ωB97M-V//ωB97X-D3(BJ) predicts that the gas-phase dissociation InMe2(OH)⁻ → InMe2 + OH⁻ (remark: not checked against measurements) has a ΔE_diss(0 K) of 2.68 eV.

ωB97M-V//ωB97X-D3(BJ) predicts that the gas-phase dissociation WF3Cl2⁺ → WF2Cl2 + F⁺ (remark: not checked against measurements) has a ΔE_diss(0 K) of 13.27 eV.